First-principles data

With r2SCAN, we obtain for La$_6$PdZn$_5$ (#65) an intraband plasma frequency of 2.92 eV, a square root of the mean-square Fermi velocity of 3.04 ×10⁵ m/s, a product of resistivity and mean free path of 21.0 ×10⁻¹⁶ Ω m², an ω$_p$,min of 2.83 eV, a Drude plasma energy (maximum over directions) of 3.02 eV and a ρλ product along the best axis of 19.9 ×10⁻¹⁶ Ω m².

Calculations on VMoC (P3m1) with r2SCAN yield an intraband plasma frequency of 5.24 eV, a square root of the mean-square Fermi velocity of 5.08 ×10⁵ m/s, a product of resistivity and mean free path of 9.38 ×10⁻¹⁶ Ω m², an ω$_p$,min of 4.97 eV, a Drude plasma energy (maximum over directions) of 5.75 eV and a ρλ product along the best axis of 8.03 ×10⁻¹⁶ Ω m².